Pr2MoTe4O14 (P-1) / r2SCAN meta-GGA / molybdenum electric field gradient (Vzz): 2.74 ×10²¹ V/m² / EFG asymmetry parameter η at the Mo site: 0.52 / magnitude of the Mo quadrupole coupling constant: 1.46 MHz / max. NQR freq. (Mo): 0.418 MHz
PdPt5 (Cmmm) / r2SCAN meta-GGA / Im ε_inter at ħω = 3 eV: 8.4 / Im ε_inter at ħω = 5 eV: 4.8
Y3RuAg2 (P4/mmm) / r2SCAN meta-GGA / mean atoms-in-molecules (AIM) basin volume for Y: 16.2 Å^3 / mean atoms-in-molecules (AIM) basin volume for Ru: 27.8 Å^3 / mean atoms-in-molecules (AIM) basin volume for Ag: 28.8 Å^3
cubic ye'elimite (Ca4Al6O12(SO4)) (I-43m) / r2SCAN meta-GGA / calcium electric field gradient (Vzz): 3.70 ×10²¹ V/m² / EFG asymmetry parameter η at the Ca site: 0.00 / magnitude of the Ca quadrupole coupling constant: 3.65 MHz / max. NQR freq. (Ca): 0.783 MHz / aluminum electric field gradient (Vzz): 1.61 ×10²¹ V/m² / EFG asymmetry parameter η at the Al site: 0.00